Computed values

Crystal; Space group; System; Method; Remark; Result
rhombohedral AlZnSbS; R3m; -; LDA; doubtful: it includes the strain energy of another functional's geometry; formation enthalpy -0.44 eV per atom
K4InBrCl4; Cm; -; HSE06; -; calculated lowest direct bandgap 4.053 eV
monoclinic CrCsSb2S7; C2; ferromagnetic alignment; TASK; -; net magnetic moment μ 0.27 μ_B/atom
rhombohedral SnNb; R-3m; -; optPBE-vdW; -; "average DOS within approximately ±0.2 eV of the Fermi level 0.883 states/eV per atom; mean Fermi velocity ⟨vF⟩ 4.531 10⁵ m/s; relative energy vs. the I4/mmm polymorph 159.3 meV/atom"
orthorhombic Zn6Mn; Cmmm; -; MACE-MPA-0 (machine-learned potential); -; bulk modulus B 72 GPa
trigonal PbZnTeO6; P312; -; PET-OMat-S (machine-learned potential); -; "elastic stiffness constant C44 64.14 GPa; ν_VRH 0.275; longitudinal acoustic velocity (polycrystalline average) 5.137 km s⁻¹; S-wave velocity of the polycrystalline material 2.862 km s⁻¹; Debye characteristic temperature from elastic data 407.8 K"
orthorhombic SnPbSe3; Amm2; -; RPA@r2SCAN; doubtful: the cells may differ in a second way, such as a distortion that only some of them made, so their differences needn't come from the stated change; formation enthalpy -0.23 eV per atom
rhombohedral GaLi2RhSc4; R-3m; -; MACE-MPA-0 (machine-learned potential); -; average volume per atom 18.5 Å3/atom
trigonal Hg4Cd2S5Se; P3m1; -; WC; doubtful: it includes the strain energy of another functional's geometry; formation enthalpy -0.38 eV per atom
tetragonal Bi2CuAuO2S2; P-4m2; at the lattice parameters of AgCuBi2O2S2; HSE06+D3(BJ); -; calculated bandgap 1.07 eV
tetragonal Al3Ni2Mn; P4/mmm; -; PET-OMat-S (machine-learned potential); -; formation enthalpy -0.54 eV per atom
Hf2LuCo9; R-3m; -; PET-OMat-S (machine-learned potential); -; bulk modulus B 149 GPa